Simulation summary

1. the reaction Ni(dmap)2* + H* → Ni(dmap)* + Hdmap* on Al/Ni-terminated NiAl(110), Hdmap: 1-dimethylamino-2-propanol, dmap: 1-dimethylamino-2-propoxide: r2SCAN+rVV10//rev-vdW-DF2 (remark: the same calculation in rev-vdW-DF2 missed its lab check; a lower path, on which other bonds change too, may exist; only an estimate, as no saddle converged) E_TS − E_IS, with the reactants adsorbed separately as the initial state 1.07 eV
2. MoOF4* + H* → MoOF3* + HF* on Mo(110): RPBE//rev-vdW-DF2 (remark: the saddle is only one stage's, and another may be higher; DFT didn't follow the whole path) E_TS − E_IS, with the reactants adsorbed separately as the initial state 1.54 eV
3. amidine formation on Ru(0001) via Me-amd(ad) + N2H4(ad) → HMe-amd(ad) + NH2NH(ad), HMe-amd: N,N'-dimethylacetamidine, Me-amd: N,N'-dimethylacetamidinate: r2SCAN+rVV10//rev-vdW-DF2 (remark: the same calculation in rev-vdW-DF2 missed its lab check) E_TS − E_IS, with the reactants adsorbed separately as the initial state 0.57 eV
4. the reaction RhCl3* + Zn* → RhCl2* + ZnCl* on Rh(111): optB88-vdW//rev-vdW-DF2 (remark: the same calculation in rev-vdW-DF2 missed its lab check) E_TS − E_IS, with the reactants adsorbed separately as the initial state 0.07 eV
5. surface step NH3* + F* → NH2* + HF* on the Al/Co-terminated (110) face of CoAl: RPBE//rev-vdW-DF2 (remark: a lower minimum lies just before the saddle) E_TS − E_IS, with the reactants adsorbed separately as the initial state 1.10 eV
6. Ta(NH)Cl* + H* → Ta(NH)* + HCl* on the N-terminated ε-TaN(10-11) surface: rev-vdW-DF2 (remark: this method missed its lab check; freeing the products takes more than this barrier; probably too high; only an estimate, as no saddle converged; a reactant or product has no intact minimum) E_TS − E_IS, with the reactants adsorbed separately as the initial state 3.05 eV
7. H2O* + Cl* -> HCl* + OH* step on the Si-terminated C54-TiSi2(111) slab: optB88-vdW//rev-vdW-DF2 (remark: the same calculation in rev-vdW-DF2 missed its lab check) E_TS − E_IS, with the reactants adsorbed separately as the initial state 0.30 eV
8. reaction Ir(EtCp)(cod)* + O* → Ir(EtCp)* + cyclo[CH(O)CH2CH2CHCHCH2CH2CH]* on Ir(111), cod: 1,5-cyclooctadiene: optB88-vdW//rev-vdW-DF2 (remark: the same calculation in rev-vdW-DF2 missed its lab check; the path may rise further; only an estimate, as no saddle converged) E_TS − E_IS, with the reactants adsorbed separately as the initial state 0.31 eV
9. surface reaction between WO2Cl2* and SiH3* giving WO2Cl* and SiH3Cl* on tungsten (110): r2SCAN+rVV10//rev-vdW-DF2 (remark: the same calculation in rev-vdW-DF2 missed its lab check; a pose with a barely broken bond is lower) E_TS − E_IS, with the reactants adsorbed separately as the initial state 1.21 eV
10. the reaction CH3N(CH3)CHCHN(CH3)CH3* + O* → CH3N(CH3)CHCN(CH3)CH3* + OH* on Co(0001): rev-vdW-DF2 (remark: this method missed its lab check) E_TS − E_IS, with the reactants adsorbed separately as the initial state 0.93 eV
11. the reaction H2O* + I* → HI* + OH* on Al-terminated Al3Ti(110): RPBE//rev-vdW-DF2 (remark: a lower minimum lies just before the saddle) E_TS − E_IS, with the reactants adsorbed separately as the initial state 0.74 eV
12. reaction Sc(CH3CH(CH2)CH3)Cp2* + H* → ScCp2* + CH3CH(CH3)CH3* on Al/Sc-terminated Al3Sc(111): optB88-vdW//rev-vdW-DF2 (remark: the same calculation in rev-vdW-DF2 missed its lab check; a pose with a barely broken bond is lower) E_TS − E_IS, with the reactants adsorbed separately as the initial state 0.93 eV
13. the reaction NH3* + Cl* → NH2* + HCl* on Si-terminated ZrSi2(021) (axes c < a < b): RPBE//rev-vdW-DF2 E_TS − E_IS, with the reactants adsorbed separately as the initial state 1.34 eV
14. MoO2Br2* + SiCl3* -> MoO2Br* + SiBrCl3* on Si-terminated Mo3Si (110): optB88-vdW//rev-vdW-DF2 (remark: the same calculation in rev-vdW-DF2 missed its lab check; the top lies below the separated reactants or products) E_TS − E_IS, with the reactants adsorbed separately as the initial state 0.63 eV
15. CH2NC(CH3)NC* + O* → CHNC(CH3)NC* + OH* on Ni(111): RPBE//rev-vdW-DF2 E_TS − E_IS, with the reactants adsorbed separately as the initial state 1.31 eV
16. surface step RhHCl2* + H* → RhCl2* + H2* on the Al/Rh-terminated (110) face of RhAl: optB88-vdW//rev-vdW-DF2 (remark: the same calculation in rev-vdW-DF2 missed its lab check) E_TS − E_IS, with the reactants adsorbed separately as the initial state 0.77 eV
17. ZnI* + H* → Zn* + HI* on the Cu(111) surface: rev-vdW-DF2 (remark: this method missed its lab check; a lower minimum lies just before the saddle; only an estimate, as no saddle converged) E_TS − E_IS, with the reactants adsorbed separately as the initial state 1.45 eV
18. reaction Hf(N(CH3)2)2N* + H* → Hf(N(CH3)2)N* + HN(CH3)2* on Hf/N-terminated HfN(100): r2SCAN+rVV10//rev-vdW-DF2 (remark: the same calculation in rev-vdW-DF2 missed its lab check; the program warned about an electronic state; the saddle is only one stage's, and another may be higher; a much lower path may exist; DFT didn't follow the whole path) E_TS − E_IS, with the reactants adsorbed separately as the initial state 2.74 eV
19. the reaction Al(CH3)2Cl* + TaCl5* → Al(CH3)2Cl2* + TaCl4* on Al-terminated Al3Ta(110): optB88-vdW//rev-vdW-DF2 (remark: the same calculation in rev-vdW-DF2 missed its lab check; further bonds break past the saddle) E_TS − E_IS, with the reactants adsorbed separately as the initial state 0.49 eV
20. surface reaction Si2H6* + I* → SiH3SiH2* + HI* on the Si-terminated NbSi2(10-12) surface: RPBE//rev-vdW-DF2 (remark: only an estimate, as no saddle converged) E_TS − E_IS, with the reactants adsorbed separately as the initial state 1.28 eV
21. the reaction RuCl2(CO)3* + H* → RuCl(CO)3* + HCl* on Al-terminated RuAl(100): rev-vdW-DF2 (remark: this method missed its lab check; only an estimate, as no saddle converged) E_TS − E_IS, with the reactants adsorbed separately as the initial state 1.83 eV
22. surface step H2O* + Cl* ⟶ HCl* + OH* on tetragonal MoSi2(112) terminated by Si: rev-vdW-DF2 (remark: this method missed its lab check; a lower minimum lies just before the saddle; the top lies below the separated reactants or products) E_TS − E_IS, with the reactants adsorbed separately as the initial state 0.27 eV
23. Ti(C5H5)Cl3(ad) + AlCl2(ad) → Ti(C5H5)Cl2(ad) + AlCl3(ad) on γ-TiAl(110) (Al-terminated): RPBE//rev-vdW-DF2 (remark: may include the slab's own magnetism; the program warned about an electronic state; the saddle is only one stage's, and another may be higher; a lower minimum lies just before the saddle; DFT didn't follow the whole path) E_TS − E_IS, with the reactants adsorbed separately as the initial state 0.33 eV